## tetragonal Pb2ZrTaO6 (P4/mmm), N-for-O substitution (next to 2 Ta), 16.7% N
LDA results
density of states within about 0.4 eV of the Fermi level: 0.003 states/eV per atom

## A15 Mo3Ir, Pt-for-Ir substitution, 25% Pt
rSCAN results
density of states within about 0.4 eV of the Fermi level: 1.050 states/eV per atom

## trigonal GeSi2C2Sn (P3m1), Ga-for-Ge substitution, 1 in 4
PBE+D3(BJ) results
density of states within about 0.4 eV of the Fermi level: 0.124 states/eV per atom

## hcp palladium
TPSS results
remark: doubtful
density of states within about 0.4 eV of the Fermi level: 1.672 states/eV per atom

## trigonal Pt2HgSe3 (P-3m1), Sb-for-Hg substitution, 25% Sb
GGA-PBE results
density of states within about 0.4 eV of the Fermi level: 0.222 states/eV per atom

## trigonal PtSeTe (P3m1)
LDA+SOC results
density of states within about 0.4 eV of the Fermi level: 0.339 states/eV per atom

## trigonal NbSiC2 (P3m1), neutral missing Nb atom (site 1 of 3), 48-atom cell
LDA results
density of states within about 0.4 eV of the Fermi level: 0.366 states/eV per atom

## hexagonal Na2ZnTaO4 (P-6m2), neutral missing Ta atom, 32-atom cell
GGA-PBEsol results
density of states within about 0.4 eV of the Fermi level: 0.176 states/eV per atom

## trigonal TiMoS2Se2 (P3m1), neutral missing Se atom (next to 3 Mo), 24-atom cell
rev-vdW-DF2 results
density of states within about 0.4 eV of the Fermi level: 0.441 states/eV per atom

## trigonal TaWS3Se (P3m1)
rVV10 results
density of states within about 0.4 eV of the Fermi level: 0.348 states/eV per atom

## cubic In4Sb3N (P-43m)
MS2 results
remark: doubtful
density of states within about 0.4 eV of the Fermi level: 0.350 states/eV per atom

## trigonal TiCoNiSi6 (P3m1)
AM05 results
density of states within about 0.4 eV of the Fermi level: 0.271 states/eV per atom

## tetragonal Sc2Hf2Cu3Ag (I4mm)
LAK results
density of states within about 0.4 eV of the Fermi level: 0.847 states/eV per atom

## Ti2TaNbRu4 (P4/mmm), neutral Nb vacancy, 32-atom cell
GGA-PBE results
density of states within about 0.4 eV of the Fermi level: 0.515 states/eV per atom

## triclinic TiVO4 (P1), neutral missing vanadium atom, 36-atom cell
GGA-PBEsol results
remark: doubtful
density of states within about 0.4 eV of the Fermi level: 0.138 states/eV per atom
spin polarisation near the Fermi level: 45.68 %

## cubic V6HgGe (Pm-3)
GGA-PBE results
remark: doubtful
density of states within about 0.4 eV of the Fermi level: 1.381 states/eV per atom